Simulation summary

Calculations on ordered Mg0.75Zn0.25Cl2 [R-3m, rhombohedral] with hybrid DFT (HSE06) yield a calculated layer band gap of 6.31 eV.

With r2SCAN with HSE06 band edges, we obtain for N_i in antiperovskite BiCa3N [Pm-3m, cubic] a transition level above valence band (0/-1) of 0.57 eV and a transition level below conduction band (0/-1) of 0.48 eV.

Calculations on the (001) surface of BaPd2Sb2 [P4/nmm] (ending in Pd over 2 Sb) with DFT (r2SCAN) yield a work function of 4.54 eV.

Calculations on the (110) surface of BaSn2O3 [C2/c] (ending in O over 2 Sn, O and Ba2O2) with DFT (r2SCAN) yield an empty surface states below conduction bottom of 0.17 eV and a tensile surface stress averaged over directions of -0.2 N/m.